DFT results

compound, symmetry, theory, real part of the dielectric function at 633 nm, ε_2 at 633 nm
Co4Mn, "I4/m, #87", r2SCAN, -4.6, 23